{"formula": "BiMnO3", "sg": "Cc", "case": "(310) surface", "xc": "r2SCAN+rVV10", "surface energy [J/m2]": 0.62}
{"formula": "LaMnThOsO₇", "sg": "Imm2", "case": "(021) face", "xc": "r2SCAN+U", "remark": "may be polar", "surface energy [J/m2]": 1.13}
{"formula": "Cr₄Tc₂NiAl₂B₆", "sg": "Cmmm", "case": "(111) face, spin polarization neglected", "xc": "DFT (PBEsol)", "surface energy [J/m2]": 2.64}
{"formula": "B2 HfOs", "case": "(110) face", "xc": "r2SCAN meta-GGA", "surface energy [J/m2]": 2.84}
{"formula": "Th₄Ir₇Cu", "sg": "R3̄m", "case": "(112̄6) face", "xc": "r2SCAN meta-GGA", "surface energy [J/m2]": 1.76}
{"formula": "Co4Pd", "sg": "R-3m", "case": "(0001) surface", "xc": "r2SCAN+rVV10", "surface energy [J/m2]": 2.01}
{"formula": "Mn2Fe5GaN8", "sg": "Cmm2", "case": "(101) surface", "xc": "r2SCAN meta-GGA", "surface energy [J/m2]": 1.44}
{"formula": "FeIr₃", "sg": "I4/mmm", "case": "(111) face", "xc": "r2SCAN meta-GGA", "surface energy [J/m2]": 2.67}
{"formula": "Ag₄TaSb₃O₁₂", "sg": "R3m", "case": "(101̄4) face", "xc": "r2SCAN meta-GGA", "remark": "may be polar", "surface energy [J/m2]": 1.26}
{"formula": "Pa₂ZnSi₂", "sg": "P4/mbm", "case": "(210) face", "xc": "r2SCAN meta-GGA", "surface energy [J/m2]": 1.46}
{"formula": "MnFeN₂", "sg": "I4̄2d", "case": "(112) face", "xc": "r2SCAN meta-GGA", "surface energy [J/m2]": 1.34}
{"formula": "Zr₄V₃CrAs₄", "sg": "Pm", "case": "(101̄) face", "xc": "DFT (PBEsol)", "surface energy [J/m2]": 2.05}
{"formula": "VGe", "sg": "P213", "case": "(110) surface", "xc": "r2SCAN meta-GGA", "surface energy [J/m2]": 1.69}
{"formula": "VZn₂", "sg": "P6/mmm", "case": "(213̄0) face", "xc": "r2SCAN+D4", "surface energy [J/m2]": 1.83}
{"formula": "Ti2MnCo", "sg": "Fm-3m", "case": "(111) surface", "xc": "r2SCAN meta-GGA", "surface energy [J/m2]": 2.29}
{"formula": "MnFe3", "sg": "Fm-3m", "case": "(100) surface", "xc": "r2SCAN meta-GGA", "surface energy [J/m2]": 1.94}
{"formula": "Ni3AlSi2", "sg": "P6/mmm", "case": "(21-32) surface, no spin", "xc": "r2SCAN meta-GGA", "surface energy [J/m2]": 2.06}
{"formula": "Li6Ta3Cl13", "sg": "Fm-3m", "case": "(210) surface", "xc": "r2SCAN meta-GGA", "remark": "perhaps lowered by a distortion", "surface energy [J/m2]": 0.11}
{"formula": "Mg₂Pd₂H", "sg": "Cmce", "case": "(010) face", "xc": "r2SCAN meta-GGA", "surface energy [J/m2]": 1.00}
{"formula": "Co₃Si₅", "sg": "C2/m", "case": "(111) face, spin polarization neglected", "xc": "r2SCAN meta-GGA", "surface energy [J/m2]": 1.59}
{"formula": "In(OH)₃", "sg": "R3̄", "case": "(134̄1) face", "xc": "r2SCAN+rVV10", "surface energy [J/m2]": 0.99}
{"formula": "Li₄Be₃O₅", "sg": "C2", "case": "(112̄) face", "xc": "r2SCAN meta-GGA", "remark": "may be polar", "surface energy [J/m2]": 0.86}
{"formula": "TaMn₂Fe₆", "sg": "Imm2", "case": "(121) face", "xc": "r2SCAN meta-GGA", "surface energy [J/m2]": 2.47}
{"formula": "Zr₃Os₃Si₂B", "sg": "P6̄2m", "case": "(202̄1) face", "xc": "r2SCAN meta-GGA", "surface energy [J/m2]": 2.45}
{"formula": "RuCuZn₂", "sg": "Cmcm", "case": "(001) face", "xc": "r2SCAN meta-GGA", "surface energy [J/m2]": 1.73}
{"formula": "MnIrPt", "sg": "P4mm", "case": "(103) face", "xc": "r2SCAN meta-GGA", "surface energy [J/m2]": 2.36}
{"formula": "Ta₉Ir₂Cu", "sg": "P3̄c1", "case": "(202̄1) face", "xc": "r2SCAN meta-GGA", "surface energy [J/m2]": 3.02}
{"formula": "K4TlAgS4", "sg": "I222", "case": "(010) surface", "xc": "r2SCAN meta-GGA", "surface energy [J/m2]": 0.23}
{"formula": "elpasolite Cs₂NaBiBr₆", "case": "(111) face", "xc": "r2SCAN meta-GGA", "surface energy [J/m2]": 0.17}
{"formula": "Mn₃Fe", "sg": "P4/mmm", "case": "(102) face", "xc": "r2SCAN meta-GGA", "surface energy [J/m2]": 2.12}
{"formula": "Ir₄As₃", "sg": "Pnma", "case": "(111) face", "xc": "r2SCAN meta-GGA", "surface energy [J/m2]": 1.09}
{"formula": "ScZrTa₃C₅", "sg": "I4mm", "case": "(110) face", "xc": "r2SCAN meta-GGA", "surface energy [J/m2]": 1.51}